| formula | space group | case | theory | remark | result |
|---|---|---|---|---|---|
| Au6AsPS6 | R3 | - | PBEsol | - | orientationally averaged effective hole mass (harmonic average) 0.918 mₑ; arithmetic mean of the Voigt and Reuss shear moduli 10.52 GPa; polycrystalline Young's modulus (Hill) 28.72 GPa; ω_max(Γ) of the simulation cell 410.3 cm^-1; enthalpy of mixing ΔH_mix from the R3c end members Au3PS3 and Au3AsS3 0.769 meV per atom; polycrystalline Poisson's ratio ν (Hill average) 0.365 |
| Mg2CdZnSO3 | Pm, #6 | - | PBEsol | - | orientationally averaged effective hole mass (harmonic average) 0.522 mₑ; arithmetic mean of the Voigt and Reuss shear moduli 27.74 GPa; polycrystalline Young's modulus (Hill) 76.11 GPa; ω_max(Γ) of the simulation cell 523.9 cm^-1; enthalpy of mixing ΔH_mix from the Pm end members Mg2CdZnO4 and Mg2CdZnS4 18.61 meV per atom; polycrystalline Poisson's ratio ν (Hill average) 0.372 |
| LaYNb2O8 | P2, #3 | - | PBE | - | orientationally averaged effective hole mass (harmonic average) 1.905 mₑ |
| YScTa2O8 | P2, #3 | - | r2SCAN | doubtful | orientationally averaged effective hole mass (harmonic average) 2.796 mₑ |
| CaMgH4 | I41md, #109 | - | AM05 | - | orientationally averaged effective hole mass (harmonic average) 1.216 mₑ |
| Mn2CoZnF8 | P2/m, #10 | - | PBE | doubtful | orientationally averaged effective hole mass (harmonic average) 2.490 mₑ |
| YInSSe2 | R3m, #160 | - | PBE+D3(BJ) | - | orientationally averaged effective hole mass (harmonic average) 0.626 mₑ |
| LaSbO4 | Cmc21, #36 | - | PBE | doubtful | orientationally averaged effective hole mass (harmonic average) 1.997 mₑ |
| ordered Ge0.5Si0.5O2 | P21, #4 | - | PBE | doubtful | orientationally averaged effective hole mass (harmonic average) 2.884 mₑ |
| Ga6TeSe3S2 | Cm, #8 | - | LDA | - | orientationally averaged effective hole mass (harmonic average) 0.229 mₑ |
| BiSi2TaO8 | I-4m2, #119 | - | LDA | - | orientationally averaged effective hole mass (harmonic average) 0.586 mₑ |
| BaSrTiSnO6 | Pmmm, #47 | - | PBE | - | orientationally averaged effective hole mass (harmonic average) 1.134 mₑ |
| ordered InTe0.25Se0.25S0.5 | Pm, #6 | ultrathin sheet, 2-layer slab | r2SCAN+D3(BJ) | - | orientationally averaged effective hole mass (harmonic average) 0.288 mₑ |
| TiSnF8 | Cmmm, #65 | - | vdW-DF-cx | doubtful | orientationally averaged effective hole mass (harmonic average) 3.663 mₑ |
| ordered Sn0.4Ge0.6Se0.4Te0.2S0.4 | Cm, #8 | - | PBEsol | - | orientationally averaged effective hole mass (harmonic average) 0.128 mₑ |
| sidorenkite (Na3MnCPO7) | - | - | PBE | doubtful | orientationally averaged effective hole mass (harmonic average) 1.921 mₑ |
| RbAg2I3 | Cmcm, #63 | - | PBEsol | - | orientationally averaged effective hole mass (harmonic average) 0.664 mₑ; arithmetic mean of the Voigt and Reuss shear moduli 5.95 GPa; polycrystalline Young's modulus (Hill) 15.45 GPa; ω_max(Γ) of the simulation cell 158.6 cm^-1; polycrystalline Poisson's ratio ν (Hill average) 0.299; isotropic aggregate VP 2.020 km s⁻¹ |
| SnGe5Si10 | P1 | - | AM05 | - | orientationally averaged effective hole mass (harmonic average) 0.157 mₑ; enthalpy of mixing ΔH_mix from the Cm end members Sn3Si5 and Ge3Si5 11.01 meV per atom |
| ordered GaTe0.5Se0.5 | Cm, #8 | - | PBE+D3(BJ) | - | orientationally averaged effective hole mass (harmonic average) 0.296 mₑ |
| WMoS2Se2 | Cm | sheet, 1 layer | r2SCAN+D3(BJ) | - | orientationally averaged effective hole mass (harmonic average) 0.491 mₑ |
| ordered Mg0.5Zn0.5Se | P63mc, #186 | - | rVV10 | - | orientationally averaged effective hole mass (harmonic average) 0.309 mₑ |
| ordered BiSbS1.5Te1.25Se0.25 | Pm, #6 | - | PBE+D3(BJ) | - | orientationally averaged effective hole mass (harmonic average) 1.782 mₑ; enthalpy of mixing ΔH_mix from the Cm end members Bi2Sb2S3Se3 and Bi2Sb2S3Te3 6.094 meV per atom |
| ordered In0.5Ga0.5S0.5Se0.5 | P63mc, #186 | - | PBE+D3(BJ) | - | orientationally averaged effective hole mass (harmonic average) 0.239 mₑ |
| ordered Zn0.5Cd0.5Te0.25Se0.5S0.25 | P2, #3 | - | PBE+D3 | - | orientationally averaged effective hole mass (harmonic average) 0.191 mₑ |